DFT results

PtCu, (11-20) film, about 10 Å thick ({110} on the underlying cubic axes)
functional: AM05
E_vac − EF: 4.8 eV

(110)-oriented ZrTiCu2 surface [P4/mmm], 8.9 Å thick film
functional: DFT-PBEsol
remark: doubtful
E_vac − EF: 3.4 eV

(100)-oriented FeNi6 surface [C2/m], 4.1 Å thick film
functional: DFT (LDA)
E_vac − EF: 4.9 eV

Li2AuNiO4 [I-4m2], (100) surface, 8.6 Å film
functional: DFT-r2SCAN
E_vac − EF: 5.1 eV

(100)-oriented PdPtS2 surface [P2/m], 21.4 Å thick film
functional: DFT-PBE
E_vac − EF: 5.3 eV

(11-20)-oriented GaVC2 surface [P3m1], 5.1 Å thick film
functional: DFT-PBEsol
E_vac − EF: 4.4 eV

(001)-oriented C49-titanium disilicide surface, 8.8 Å thick film
functional: optB88-vdW
E_vac − EF: 4.7 eV
lab value: TiSi2 (Fddd): work function 3.95 eV

CrPtSe4, two-dimensional crystal
functional: DFT-PBE
E_vac − EF: 5.5 eV

(11-20)-oriented ZrNbN2 surface [P-6m2], 7.7 Å thick film
functional: DFT-PBE
E_vac − EF: 3.8 eV

Y2Al3As2, (001) film, about 14 Å thick (on the ordered crystal's own axes), with Bi for the outermost As
functional: DFT-PBEsol
E_vac − EF: 3.9 eV

(010)-oriented HfWO4 surface [Cmmm], 13.9 Å thick film
functional: DFT-r2SCAN
E_vac − EF: 3.2 eV

(110)-oriented rock-salt scandium bismuthide surface, 8.4 Å thick film
functional: DFT-PBEsol
E_vac − EF: 4.1 eV